Computed values

(0001) face of graphite, one impact of a neutral 56 eV Ar atom, incident along the normal, aimed at a point 0.1 Å from the highest C atom, on a line that passes 0.10 Å from C at the top and 1.36 Å from C at the top, slab at 0 K
functional: r²SCAN molecular dynamics
remark: the total energy wasn't well conserved; one trajectory, not a mean
max. recoil energy (target C atoms): 20.52 eV

amorphous InGaZnO4 of low density (5.24 g/cm³), O atom (bonded to 2 In, 1 Ga and 1 Zn at 1.84 to 2.40 Å), defect-free, quenched sample 2
functional: r²SCAN with semicore states
remark: such values missed their lab check; a learned potential made the glass
C_Q (e²qQ/h) of ¹⁷O: -3.25 MHz

neutral B atom interacting with a neutral Hf atom in vacuum, lowest electronic state found, the interaction energy over the bare nuclei's repulsion
functional: scalar-relativistic r²SCAN
remark: not checked against measurements
screening function χ at an internuclear separation of 0.15 Å: 0.307
screening function χ at an internuclear separation of 0.2 Å: 0.226
screening function χ at an internuclear separation of 0.25 Å: 0.171
screening function χ at an internuclear separation of 0.3 Å: 0.133
screening function χ at an internuclear separation of 0.35 Å: 0.105
screening function χ at an internuclear separation of 0.4 Å: 0.0837

monoclinic hafnium oxide (P21/c, No. 14), H interstitial defect complexed with a H interstitial defect (H_i–H_i), net spin 0 μB at charge +2 and 1 μB at charge +1
functional: HSE06 + one-dimensional multiphonon theory
remark: one charge is never the lowest (negative U); the pair isn't bound at some charges; from an extrapolated curve; near or past the s-wave limit, so it only shows fast capture; such values missed their lab check badly, and real capture can be far faster
electron-capture cross section of the +2 charge state at 300 K, direct multiphonon process: 1.7e-12 cm²
electron-capture cross section of the +2 charge state at 150 K, direct multiphonon process: 3.2e-12 cm²
electron-capture cross section of the +2 charge state at 450 K, direct multiphonon process: 1.2e-12 cm²
direct multiphonon electron capture coefficient at 300 K for the defect in charge state +2: 1.6e-05 cm³/s
activation energy of the electron capture cross-section near 300 K, charge state +2: -0.02 eV

the gas-phase dissociation SeH(SMe) → Se(SMe) + H
functional: B2GP-PLYP-D3(BJ)//ωB97X-D3(BJ)
remark: not checked against measurements
energy required to break the bond at T = 0 K: 2.66 eV

loss of the cyclic CCHCHCHCHCH ligand from adsorbed Ru(cyclo-CCHCHCHCHCH) to the Ru(0001) surface, leaving Ru*
functional: harmonic transition-state theory on optB88-vdW//rev-vdW-DF2
remark: the same calculation in rev-vdW-DF2 missed its lab check on barriers
log10 of the forward rate coefficient in s⁻¹ at 200 °C: 9.3
log10 of the forward rate coefficient in s⁻¹ at 300 °C: 10.0
log10 of the forward rate coefficient in s⁻¹ at 400 °C: 10.4
log10 of the reverse reaction rate per site in s⁻¹ at unit coverages and 300 °C: 10.3

one Si atom on free-standing graphene with a divacancy, where it lands
functional: r²SCAN+rVV10
largest harmonic wavenumber from the guest-only partial Hessian (sheet frozen): 384 1/cm
harmonic frequency of the adsorbate's 2nd highest mode (frozen substrate): 189 1/cm
harmonic frequency of the adsorbate's 3rd highest mode (substrate held fixed): 186 1/cm

one extra H2O molecule (intact or dissociated into two OH groups) in amorphous In-Ga-Zn-O (In:Ga:Zn = 3:1:2), at a site beside a void where it rests at charge 0 as two hydroxyls, with O bonded to In at 2.19 Å, In at 2.21 Å, In at 2.27 Å, and O bonded to Zn at 2.03 Å, In at 2.10 Å
functional: DD-PBE0
remark: a learned potential made the glass; not checked against measurements, and a related check on crystals missed; one site in one model; includes a lasting rearrangement of the glass
energy of the hydroxyl pair with respect to the undissociated molecule: -1.23 eV

gaseous MoOCl(OMe), name: chloro(methoxo)oxomolybdenum
functional: PBE0-D3(BJ)//ωB97X-D3(BJ)
remark: not checked against measurements
vertical IE: 8.59 eV
adiabatic ionisation potential (AIP): 8.19 eV
electron affinity at the fixed neutral geometry: 1.24 eV
adiabatic electron affinity: 1.38 eV
VDE (anion): 1.54 eV

threefold-coordinated Ge site (two Ge neighbors, one O neighbor) with H added to its dangling bond near the HfO2/Ge(001) boundary, 0.3 Å into the Ge from interface 2, the lower (001) face of Ge against HfO2
functional: HSE06
remark: one site in one model; a lower structure may be missing; not checked against measurements
E_bind (E_F at Ge VBM, relative to interstitial H at 5.3 Å depth in Ge, positive = bound): 1.81 eV
binding energy relative to interstitial H at a depth of 5.3 Å in the Ge (positive if bound) with the Fermi level at Ge midgap: 1.84 eV
hydrogen binding energy relative to its interstitial position 5.3 Å into the germanium (Fermi energy at the conduction-band minimum of Ge, positive if favourable): 1.37 eV

the reaction Si3H8* → SiH3SiH2* + SiH3* on Si-terminated CoSi2(111)
functional: harmonic transition-state theory on r²SCAN+rVV10//rev-vdW-DF2
remark: the same calculation in rev-vdW-DF2 missed its lab check on barriers; an adsorbed state has a lower form, perhaps behind a barrier
log10 of the forward rate coefficient in s⁻¹ at 200 °C: 4.3
log10 of the forward rate coefficient in s⁻¹ at 300 °C: 5.6
log10 of the forward rate coefficient in s⁻¹ at 400 °C: 6.6

elementary step cyclo[C(CH2CH3)(SiCl)CHCHCHCH]* → C5H4Et* + SiCl* on the NiSi(111) surface terminated by both nickel and silicon
functional: harmonic transition-state theory on rev-vdW-DF2
remark: this method missed its lab check on barriers
log10 of the reverse reaction rate per site in s⁻¹ at unit coverages and 300 °C: -0.1

dissociative ionization of gas-phase ZrClBr by electron impact to give ZrBr⁺ + Cl + 2e⁻
functional: B2GP-PLYP-D3(BJ)//ωB97X-D3(BJ)
remark: not checked against measurements
thermochemical onset at 0 K: 11.84 eV

the gas-phase ion-pair formation e⁻ + FeH2 → FeH⁺ + H⁻ + e⁻
functional: PBE0-D3(BJ)//ωB97X-D3(BJ)
remark: not checked against measurements
thermochemical onset at 0 K: 9.65 eV

beta-Si3N4 (P63/m), C on N's site, charge +1, on the N site with 3 Si at 1.73 Å, atom: C with 1 N at 1.73 Å and 3 Si at 1.90 Å, part of the defect
functional: HSE06 ΔSCF on r²SCAN geometries
remark: such values missed their lab check
C 1s XPS chemical shift vs. C on the Si site (q = 0): -4.50 eV

a-SiO2 with a surface OH coverage of 4.1 per nm², RuO4 adsorbed on a full inhibitor layer of 1,3-dimethylimidazol-2-ylidene (bound by IMe + H* → C5H9N2*; 0.7 per nm²), 1.45 nm² cell, gas at 10 Pa
functional: transition-state theory on r²SCAN+rVV10
remark: not checked against measurements; one patch of a glass that a learned potential made; the slab has a lower form; with estimated vibrations
log10(θ) at adsorption-desorption equilibrium for the intact molecule, 250 °C, reactions ignored: -5.6